| crystal | symmetry | case | theory | result |
|---|---|---|---|---|
| SrGa2S4 (strontium gallium sulfide) | No. 66 | (011) facet | r²SCAN | E_surf 0.29 J/m^2 |
| CdZn3S4 | P-43m | - | r²SCAN | hydrogenic donor binding energy 36.0 meV; aB* of a hydrogen-like donor 22.7 angstrom; static relative permittivity εr screening a point charge 8.8 |
| Bi15Sc16RuS48 (bismuth scandium ruthenium sulfide) | No. 146 | (01-12) facet | r²SCAN | E_surf 0.30 J/m^2 |
| ordered Mg0.75Zn0.25O | No. 215 | - | r²SCAN | elastic shear modulus 48 GPa; Young's modulus 129 GPa |
| AgCd7Hg8S8Se8 | No. 1 | - | r2SCAN+rVV10 | formation enthalpy -0.42 eV atom⁻¹ |
| Li5Ni9P7 (lithium nickel phosphide) | No. 174 | - | r²SCAN | elastic shear modulus 70 GPa; Young's modulus 179 GPa |
| Ag8Cd15Al8WO32 | I-4 | - | r²SCAN | K0 91 GPa |
| BGa3Nb12O36 | No. 8 | - | r2SCANh | theoretical band gap including spin-orbit coupling 3.91 eV; ρ 5.18 g/cc; ΔE vs. competing phases 137 meV atom⁻¹ |
| NaGdO2 (sodium gadolinium oxide) | No. 166 | - | r²SCAN | K0 85 GPa |
| C15 YIr2 | Fd-3m | (100) surface | PBEsol | E_surf 2.28 J/m^2 |
| CuPS3Tl | No. 14 | - | r²SCAN | cell volume per atom 22.7 Å³/atom |
| BiInO6Te | No. 163 | V_{O}⁰ center | r²SCAN | net moment change per monovacancy (ΔM_vac) 0.00 μ_B |